First-principles data

Within revTPSS, Fe3NiO4 (Pm-3m) (remark: doubtful: it includes the strain energy of another functional's geometry) is found to have a formation energy referenced to the Fm-3m phases of FeO and NiO of 9.527 meV atom⁻¹.